Calculated properties

r2SCAN meta-GGA gives Pt2ZnAl [No. 123] a ΔEf of -0.86 eV atom⁻¹.

r2SCAN meta-GGA predicts that LiSrAlF6 [P-31c] has a ΔEf of -3.87 eV atom⁻¹.